Simulation summary

r2SCAN gives Cu2Ga2Se3S (C2) a bulk elastic modulus of 73 GPa. r²SCAN+rVV10 predicts that Sn6GeO8 (F-43m) has a heat of formation of -1.5 eV per atom.